DFT results

Within rev-vdW-DF2//r2SCAN+rVV10, the reaction [C4H9O3P]H* + MoCl5 → [C4H9O3P]MoCl4* + HCl at a full inhibitor layer of butylphosphonic acid (bound by BuPO3H2 + OH* → PC4H10O3* + H2O; 5.6 per nm²), less one molecule per cell, on Cu2O(100) model of the Cu native oxide, with 5.6 bridging OH sites per nm² (1.43 nm² surface unit cell) (remark: not checked against measurements; from a constrained structure, not a true saddle; the reference layer relaxed to a lower form; the true top may be higher) is found to have an E_TS relative to the separated reactants of 1.26 eV.
The reaction O-[C4H12NSi]* + Hf(OtBu)4 → O-Hf(OtBu)3* + [C4H12NSi]OtBu (Hf(OtBu)4 = tetrakis(tert-butoxo)hafnium) at a full inhibitor layer of bis(dimethylamino)dimethylsilane (bound by SiMe2(NMe2)2 + H* → SiC4H12N* + C2H7N; 1.7 per nm²) on amorphous HfO2 film surface with an areal OH density of 6.7/nm² (1.19 nm² surface unit cell) was studied in r2SCAN+rVV10 (remark: not checked against measurements; from a constrained structure, not a true saddle; one patch of a glass that a learned potential made), where its E_TS relative to the separated reactants equals 1.24 eV.